With PBEsol, we obtain for a (10-11)-cut slab of Pt-Ag compound PtAg (approximately 9 Å in thickness, {20-21}-oriented in the parent hexagonal frame, gold in place of the outermost silver) an average distance from each atom to its closest neighbor of 2.697 Å, an out-of-plane distance between the outermost atoms of 9.050 Å and a minimum distance d_min from a substitution site to any atom in the rest of the slab of 2.712 Å.